Computed values

| crystal | space group | case | method | remark | ZPL (h⁺ capture at q = -1) [eV] | structural relaxation energy after a defect of charge -1 captures a hole [eV] | mean energy of the phonons coupled to hole capture by a centre of charge -1 [meV] | lower limit of the Huang-Rhys parameter for hole capture at q = -1 | classical hole capture barrier (q = -1) [eV] | Eem (radiative h⁺ capture, initial charge -1) [eV] |
|---|---|---|---|---|---|---|---|---|---|---|
| YAl3N4 | #8 | N on the Al site, position 2a, x/a = 0.75, y/b = 0, z/c = 0.41 | r2SCAN with HSE06 band edges | further charges may be stable | 2.45 | 0.71 | 99 | 7.2 | 1.07 | 1.74 |